Simulation summary

triclinic AgCeI$_6$ (P$\bar{1}$); r²SCAN+rVV10; volume 40.5 Å³/atom
Li3Bi2ScS6 (C2/m); r2SCAN; volume 20.4 Å³/atom
Cs2TlScBr6 (R-3); r²SCAN+rVV10; volume 37.2 Å³/atom
tetragonal Ga$_2$Ag$_6$Ba (P4/mmm); r2SCAN; volume 20.8 Å³/atom